When the aqueous conversion of [VF3(OH)(H2O)2]⁻ (distorted octahedral, triplet) to [VF3(OH)]⁻ (tetrahedral, triplet) (atom balance closed with H2O(liq)) is calculated with r2SCAN-D4/SMD//B3LYP-D4 with no outer waters (remark: not checked against measurements), the standard Gibbs energy change at 25 °C is 14.6 kJ/mol.
We ran ωB97M-V/SMD//B3LYP-D4 with 12 explicit outer waters and a learned potential's vibrations on the aqueous conversion of [Cu(C5H10NO2S)(H2O)2] (tetrahedral, singlet, ligand bound by 1 amine N and 1 thioether S) to [Cu(C5H10NO2S)(H2O)] (seesaw, singlet, ligand bound by 1 amine N, 1 carboxyl O and 1 thioether S) (balanced by liquid water; ligand, in any protonation state: L-methioninate) (remark: not checked against measurements; unsure by about 10 kJ/mol) and found that its standard Gibbs energy change at 25 °C is 5.0 kJ/mol.
We ran r2SCAN-D4/SMD//B3LYP-D4 with no outer waters on the aqueous conversion of [Hf(H2PO4)2(H2O)6]²⁺ (dodecahedral, singlet, ligand bound by 2 phosphoryl O, protonated at phosphoryl O ×4) to [Hf(H2PO4)2(H2O)5]²⁺ (square antiprismatic, singlet, ligand bound by 3 phosphoryl O, protonated at phosphoryl O ×4) (balanced by liquid water; ligand, in any protonation state: phosphate) (remark: not checked against measurements) and found that its standard Gibbs energy change at 25 °C is 2.8 kJ/mol.
We ran r2SCAN-D4/SMD//B3LYP-D4 with no outer waters on the aqueous conversion of [Fe(C2H3O2)2(H2O)4] (octahedral, quintet, ligand bound by 2 carboxyl O) to [Fe(C2H3O2)2(H2O)2] (octahedral, quintet, ligand bound by 4 carboxyl O) (balanced by liquid water; ligand, in any protonation state: acetate) (remark: not checked against measurements) and found that its standard Gibbs energy change at 25 °C is 2.7 kJ/mol.
When the aqueous conversion of [Ce(C3H2O4)3(H2O)2]³⁻ (distorted square antiprismatic, doublet, ligand bound by 6 carboxyl O) to [Ce(C3H2O4)3(H2O)]³⁻ (capped trigonal prismatic, doublet, ligand bound by 6 carboxyl O) (balanced by liquid water; ligand, in any protonation state: malonate) is calculated with LC-ωPBE-D3(BJ)/SMD//B3LYP-D4 with no outer waters (remark: not checked against measurements), the standard Gibbs energy change at 25 °C is -4.3 kJ/mol.
We ran ωB97M-V/SMD//B3LYP-D4 with no outer waters on the aqueous conversion of [TeO2(C2H4NO2)2(OH)]⁻ (distorted octahedral, singlet, ligand bound by 2 amine N and 1 carboxyl O) to [TeO(C2H4NO2)2(OH)3]⁻ (octahedral, singlet, ligand bound by 2 amine N) (balanced by liquid water; ligand, in any protonation state: glycinate) (remark: not checked against measurements) and found that its standard Gibbs energy change at 25 °C is 7.9 kJ/mol.
We ran ωB97M-V/SMD//B3LYP-D4 with no outer waters on the aqueous conversion of [Sc(C3H2O4)2(H2O)2]⁻ (octahedral, singlet, ligand bound by 4 carboxyl O) to [Sc(C3H2O4)2(H2O)3]⁻ (pentagonal bipyramidal, singlet, ligand bound by 4 carboxyl O) (balanced by liquid water; ligand, in any protonation state: malonate) (remark: not checked against measurements) and found that its standard Gibbs energy change at 25 °C is 28.5 kJ/mol.
When the aqueous conversion of [Ca(NO3)(OH)(H2O)5] (distorted pentagonal bipyramidal, singlet, ligand bound by 1 O) to [Ca(NO3)(OH)(H2O)4] (capped trigonal prismatic, singlet, ligand bound by 2 O) (balanced by liquid water; ligand, in any protonation state: nitrate) is calculated with LC-ωPBE-D3(BJ)/SMD//B3LYP-D4 with no outer waters (remark: not checked against measurements), the standard Gibbs energy change at 25 °C is -2.7 kJ/mol.